Li4SrAs2 [R-3m] / DFT-LDA / E_form: -0.91 eV/atom
Co3Si2 [P-3m1], substitutional antimony on the silicon site, on 1 of 12 sublattice sites / DFT (PBEsol) / energy of substitution: 2.40 eV
ordered Cd0.25Hg0.25Zn0.5Se0.125S0.875 [Pm] / DFT (PBEsol) / E_form: -0.56 eV/atom
SrGaSi(11-20) surface [P-6m2], t_film = 22.9 Å / HSE06 hybrid DFT / work function: 3.73 eV
Sc4Rh2CoPd(10-10) surface [R-3m], t_film = 5.2 Å / DFT (PBEsol) / work function: 3.52 eV
KAuC2(110) surface [P4/mmm], t_film = 9.0 Å / BEEF-vdW / surface formation energy: 0.20 J/m2
Ti3Nb3Ge2Si [P31m], neutral Nb-on-Ti antisite, 27-atom cell / r2SCAN meta-GGA / near-Fermi-level density of states (DOS, window half-width ≈ 0.4 eV): 0.783 states/eV per atom
Ta2Co2Al [P4/mbm], Ge substituting for Al, 1 in 6 / r2SCAN meta-GGA / energy of substitution: 0.62 eV
lacroixite (NaAlPO4F) / HSE06 hybrid DFT / cell length a: 6.439 Å / b: 8.234 Å / cell length c: 6.918 Å
Fe6ZnInN2 [Fm-3m] / PBEsol+DMFT / largest lasting magnetic moment of any d shell in the paramagnetic regime: 1.242 μ_B / max. instantaneous d moment: 2.078 μ_B
AuInTe2, neutral antisite tellurium on the indium sublattice in a sheet, periodic cell with 32 atoms / HSE12 / IP: 5.41 eV
FrK2NbO4 [I-42m] / DFT (PBEsol) / calculated minimum direct band gap: 3.689 eV